At the PBEsol level, corundum vanadium sesquioxide (ε<sub>biax</sub> = +1.5% in the (0001) plane) shows a lattice constant a of 4.852 Å, a lattice constant c of 14.04 Å, a density of 5.217 g/cm³, a mean distance to the nearest neighbour of 1.957 Å, a shortest distance from O to its first shell of neighbours of 1.957 Å and a longest distance from O to its first shell of neighbours of 2.023 Å. Measurements on unstrained V2O3 (R-3c) find a density of 4.87 g/cm³ (293 K). Measurements on unstrained V2O3 (corundum, R-3c) find a = 4.95, c = 14 Å.
At the PET-OMAD-S+D3(BJ) (machine-learned potential) level, InGaP<sub>2</sub> (space group Amm2) shows an energy relative to the Pmn21 order of 10.13 meV/atom.
At the PBEsol level, TiW (space group Pm-3m) (ε<sub>biax</sub> = -1% in the (001) plane) shows a density of states within about 0.2 eV of the Fermi level of 1.603 states/eV per atom, a mean Fermi velocity of 4.588 10⁵ m/s, an energy relative to the unstrained cell of 2.135 meV/atom and a mean in-plane stress, positive in tension of -1.707 GPa.
According to PBE, CuBiF<sub>4</sub> (space group R-3m) has a calculated smallest direct gap of 0.769 eV.
According to PBE, a sheet of PbSnO2 (+1% uniaxial strain in its plane, at right angles to a shortest lattice vector) has an energy relative to the unstrained cell of 0.103 meV/atom and a uniaxial stress, positive in tension of 0.099 N/m.
At the PBE+D3(BJ) level, 1T-NbSe2 (space group P-3m1) shows a lowest optical phonon at the zone centre (negative if imaginary) of 150.0 cm⁻¹.
According to PBE, RhPtP<sub>2</sub>F<sub>2</sub> (space group P3m1) (1.5 GPa) has a density of states within about 0.2 eV of the Fermi level of 0.383 states/eV per atom.
According to optB86b-vdW, PbSnSSe (space group Pmm2) has a formation energy of -0.56 eV per atom.
According to r2SCAN+D4, K3NaTe2O6 (space group P-3) (-2.4% biaxial strain in the (0001) plane) has a calculated smallest direct gap of 4.183 eV.
At the PET-OMat-S (machine-learned potential) level, MoWO<sub>6</sub> (space group Amm2) (ε<sub>biax</sub> = +0.8% in the (001) plane) shows an energy relative to the unstrained cell of 1.730 meV/atom and a mean in-plane stress, positive in tension of 2.451 GPa.
According to PET-MAD-S 1.6+D3(BJ) (machine-learned potential), In<sub>4</sub>Se<sub>3</sub>S (space group P3m1) has a formation energy of -0.69 eV per atom.
At the PBE level, ScGa<sub>3</sub>Al<sub>2</sub>N<sub>6</sub> (space group Cm) shows a lattice constant a of 11.81 Å, a lattice constant b of 3.234 Å, a lattice constant c of 7.685 Å, a density of 4.582 g/cm³, a mean distance to the nearest neighbour of 1.939 Å and a β of the conventional cell of 104.5 °.
At the r2SCAN level, AuCuSn<sub>8</sub> (space group C222) (remark: doubtful: it includes the strain energy of another functional's geometry) shows a formation energy of 0.09 eV per atom.
According to PET-OMat-S (machine-learned potential), KNaH4N2 (space group Pm) has a volume of 12.6 Å³ per atom.
According to PBE, Co<sub>2</sub>Pd<sub>2</sub>GeSi<sub>3</sub> (space group Pm) has a density of states within about 0.2 eV of the Fermi level of 0.316 states/eV per atom.
At the LDA level, Ge<sub>2</sub>ZrTiO<sub>6</sub> (space group P4/mmm) (8 GPa) shows a calculated smallest direct gap of 1.483 eV.